Formula, Space group, Method, Remark, Result
ScInF4, "C2/c, monoclinic", PBEsol, doubtful, mean electron effective mass 2.05 m_e
Mg5PdSn, P4/mmm, r²SCAN, -, formation energy -0.34 eV/atom
In4AlP5, Imm2, PBEsol, -, hole mass (harmonic mean over directions) 0.185 m_e; shear modulus (Hill average) 34.56 GPa; Young's modulus (Hill average) 89.10 GPa; highest zone-centre vibration of the computed cell 412.9 cm⁻¹; Poisson's ratio (Hill average) 0.289; Vickers hardness (empirical estimate) 5.219 GPa
Zn3InGaSe6, "R3m, rhombohedral", MACE-MPA-0 (machine-learned potential), "doubtful: the cells may differ in a second way, such as a distortion that only some of them made, so their differences needn't come from the stated change", formation energy -0.60 eV/atom